Calculated properties

Crystal, Theory, Result
P4/nmm TaMoN(001) on Fm-3m SrS(100), r2SCAN+rVV10, shortest distance across 2.87 Å; interface dipole 0.928 eV
B2 PrHg (110)/cubic Cu₃NbSe₄ (110), r2SCAN+rVV10, shortest distance across 2.60 Å; interface dipole -0.446 eV
hexagonal WC (112̄0)/tetragonal Zr₃GeO₈ (101), r2SCAN+rVV10, shortest distance across 1.93 Å; interface dipole 1.29 eV
3C-Ag (110)/monoclinic Sc₂Si₂O₇ (010), r2SCAN+rVV10, shortest distance across 2.34 Å; interface dipole 0.818 eV
trigonal TiSe₂ (0001)/monoclinic BaBiO₃ (001), r2SCAN+rVV10, shortest distance across 3.19 Å; interface dipole 2.10 eV
hexagonal TaB₂ (0001)/tetragonal Cu₂ZnSiTe₄ (103), r2SCAN+rVV10, shortest distance across 2.56 Å; interface dipole 0.0484 eV
3C-Ag (111)/rhombohedral ScBO₃ (101̄4), r2SCAN+rVV10, shortest distance across 2.42 Å; interface dipole 0.458 eV
orthorhombic Fe₃Al₂Si₄ (010)/rhombohedral Bi₂Se₃ (0001), r2SCAN+rVV10, shortest distance across 2.31 Å; interface dipole -0.728 eV
Im-3m Ta(110) on C2/c SrGeO3(11-1), r2SCAN+rVV10, shortest distance across 2.01 Å; interface dipole 1.83 eV
orthorhombic YGe (111)/rhombohedral Ba₃As₂O₈ (011̄5), r2SCAN+rVV10, shortest distance across 2.27 Å; interface dipole 1.16 eV
Fm-3m ScS(100) on Fm-3m KF(100), r2SCAN+rVV10, shortest distance across 2.58 Å; interface dipole 3.22 eV
cubic HfRu (110)/cubic ZnS (110), r2SCAN+rVV10, shortest distance across 2.43 Å; interface dipole 0.516 eV
monoclinic SrGeO₃ (111̄)/zinc-blende BN (100), r2SCAN+rVV10, shortest distance across 1.40 Å
face-centered cubic Th (111)/rhombohedral GeSb₂Te₄ (0001), r2SCAN+rVV10, shortest distance across 3.10 Å; interface dipole -0.593 eV
hexagonal NiSb (101̄1)/monoclinic Al₂O₃ (100), r2SCAN+rVV10, shortest distance across 2.02 Å; interface dipole 0.580 eV
orthorhombic Ta₅B₆ (010)/hexagonal WC (101̄0), r2SCAN+rVV10, shortest distance across 1.57 Å